DFT results

| Formula | System | Theory | Minimum Hf–O bond length [Å] | Length of the longest hafnium–oxygen bond [Å] | d(Hf–C_ads) [Å] |
|---|---|---|---|---|---|
| bare monoclinic-phase HfO<sub>2</sub> (-111) substrate | surface Hf atom (bonded to 6 O, and to C of the adsorbate; 1.4 Å below the adsorbate-free surface's top heavy atom) beside intact adsorbed Pt(MeCp)Me3, coverage 0.76 × 10¹⁴ cm⁻² | r2SCAN+rVV10 | 2.06 | 2.14 | 2.89 |